Simulation summary

hexagonal NbMo2B6 [P6/mmm] by r2SCAN -> bulk modulus 305 GPa
tetragonal LiGaO2 (lithium metagallate) [I41/amd] by r2SCAN -> bulk modulus 147 GPa
cubic CeCu3Os4O12 [Im-3] by r²SCAN+U -> bulk modulus 240 GPa
tetragonal HgAu2SiTe4 [I-4] by r²SCAN+rVV10 -> bulk modulus 24 GPa